Calculated properties

Compound & Space group & System & Functional & Remark & Result \\
\hline
amorphous SiO2 with 4.1 OH per nm² & - & band of the Hf-N stretch of N bonded to two C and Hf (mixed with the rock of CH3 bonded to C; the higher in wavenumber of 2 such; one mode per cell) at the reacting site before the step O-H* + O-Hf(NEtMe)3* → (O)2Hf(NEtMe)2* + HNEtMe (earlier: Hf(NEtMe)4 binds at O-H and loses NEtMe as HNEtMe), 1.5 nm² cell & r2SCAN+rVV10 & one small patch, and a learned potential made the glass & mean length of the stretching bonds 2.008 Å; Cartesian force constant between the bond's two atoms (along the bond) 20.1 eV/Å²; share of the named motion in the band 32 % \\
hydroxylated bixbyite In$_{2}$O$_{3}$(111) surface with a bridging OH density of 3.4 nm⁻² & - & reaction O-In(acac)2* + H2O → O-In(OH)(acac)* + Hacac (co-reactant's ligand exchange; following O-H* + In(acac)3 → O-In(acac)2* + Hacac; the grafted In is bonded to one O and one OH of the surface), in-plane supercell area 1.78 nm² & RPBE//r2SCAN+rVV10 & r2SCAN+rVV10 missed its lab check on barriers; a higher saddle may lie on the way; a lower path may exist; the barrier may be largely the molecule's release from another site & activation barrier (from the adsorbed state) 1.23 eV; transition-state energy (relative to the separated reactants) 0.70 eV; reverse barrier (from the adsorbed products) 0.40 eV; overall barrier (largest rise from any state to a later one, desorption included) 1.23 eV \\
B1 magnesium monoxide & - & complex formed by a nitrogen-for-oxygen substitution and a nitrogen-for-oxygen substitution, charge +3, spin 1/2, about C2v symmetry, nucleus: Mg with 4 O at 1.89 to 2.11 Å and 2 N at 1.98 to 2.54 Å, 2.54 Å from the atom with the most spin, mean of 2 alike & PBEsol on HSE06 geometries & the isotropic part lacks core polarization & isotropic ²⁵Mg hyperfine coupling a -14.6 MHz; axial ²⁵Mg hyperfine coupling b (A∥ = a + 2b) -1.59 MHz \\
rearranged form of bare monoclinic HfO2(001), then modified (O replaced by S: 11.4 per nm²) & - & recoil ejection of Hf from the surface, kick along the outward normal to the Hf atom, which has 2 Hf-O and 5 Hf-S bonds to the surface and lies 1.36 Å below the highest atom, 1.06 nm² cell at 0 K, one trajectory after a recoil of 21.3 eV, the departing fragment being the kicked atoms with any ligands that hung on them, less any that have broken away & r2SCAN molecular dynamics & - & greatest force pulling the departing fragment back 8.21 eV/Å; rise of the departing fragment at the greatest force 4.84 Å \\
fivefold site of ScF$_{3}$(100) & - & reaction Sc* + 3 F* + 2 Htfac(g) → Sc vacancy + ScF(tfac)2(g) + 2 HF(g) (tfac = trifluoroacetylacetonate) at a top Sc atom (originally bonded to 5 F), 1.62 nm² slab cell & ωB97M-V//r2SCAN+rVV10 & r2SCAN+rVV10 missed its lab check on which materials etch; includes a rearrangement of the surface; the vacancy's form may be peculiar to r2SCAN+rVV10 & overall reaction energy per atom removed 4.11 eV \\
one adsorbed copper atom at a step with a triangular microfacet (B type) on the (0001) surface of titanium & - & - & transition-state theory on RPBE with PBEsol's prefactor & the same calculation in r2SCAN+rVV10 missed its lab check on barriers; the prefactor is assumed, and may be tenfold off & rate per path of descending the step by exchange (25 °C) 490000 s⁻¹; rate per path of descending the step by exchange (100 °C) 1e+07 s⁻¹; rate per path of descending the step by exchange (250 °C) 3.2e+08 s⁻¹; rate per path of descending the step by exchange (400 °C) 2.2e+09 s⁻¹ \\
wurtzite-type AlN(0001) capacitor with Ti-terminated TiN(111) electrodes at zero bias & - & 8 cation planes thick, rock-salt TiN strained to fit the film, abrupt single-domain model, with 1/3 N added for each outermost cation at its top interface, polarized toward the top interface & LDA on r2SCAN+rVV10 geometries & not checked against measurements; sensitive to spin in the reference capacitor & shift of the top interface's electron barrier from the stoichiometric interface's 0.52 eV \\
β-Si$_{3}$N$_{4}$(0001) terminated with 6.0 NH$_{2}$ and 6.0 NH groups per nm² & - & reaction N-H* + Pt(MeCp)Me3 → N-Pt(MeCp)Me2* + CH4 (first ligand exchange), A$_{cell}$ = 1.50 nm² & r2SCAN+rVV10 & - & length of the new Pt-N bond in the product 2.05 Å \\
β-gallium sesquioxide & - & complex formed by a lithium-for-gallium substitution and a hafnium-for-gallium substitution, charge +1, spin 1, on the Ga site with 4 O at a mean 1.84 Å and the Ga site with 6 O at a mean 2.00 Å, about C1 symmetry, nucleus: O with 3 Ga at 1.86 to 2.00 Å, 4.95 Å from the atom with the most spin & DD-PBE0 on HSE06 geometries & - & isotropic ¹⁷O hyperfine coupling a -15.1 MHz; axial ¹⁷O hyperfine coupling b (A∥ = a + 2b) -10.0 MHz; quadrupole coupling eQVzz/h of ¹⁷O 3.98 MHz; net spin on the atom (in its Voronoi cell) 0.112 electrons \\
aqueous cleavage of the Si-H bond of SiH-H on an edge of a ten-atom cage cut from silicon and capped with H, as on a (100) face (a cluster model of silicon) by OH⁻ with N(CH3)4⁺ & - & associative mechanism, 3 additional explicit waters, preformed etchant complex at 1 mol/L & PBE0-D3(BJ)/SMD//B3LYP-D4 & this method missed its lab check; B3LYP-D4 and ωB97M-V disagree, so the saddle may be misplaced & Gibbs energy barrier at 25 °C (largest rise from the reactants or any minimum reached first) 53.7 kJ/mol; log10 of the Eyring rate per bond in s⁻¹ (25 °C, 1 mol/L of preassociated etchant) 3.4 \\
carbon (C) & Fd$\bar{3}$m & substitutional gallium atom, charge +1, spin 1, about C3v symmetry, nucleus: C with 3 C at 1.51 Å and 1 Ga at 1.76 Å, 2.95 Å from the atom with the most spin & r2SCAN on HSE06 geometries & probably depends on the cell's size & net spin on the atom (in its Voronoi cell) 0.009 electrons \\
V_N–2H complex near the Si$_{2}$N$_{2}$O/Si(001) interface & - & 0.2 Å deep in Si, measured from interface 1 & DFT-HSE06 & one site in one model; the passivant doesn't stay bonded at the defect; the defect moves or rebonds away from this site; this method missed its lab check & isotropic Si-29 hyperfine coupling of the atom with the most spin (charge state +2) -255.5 MHz \\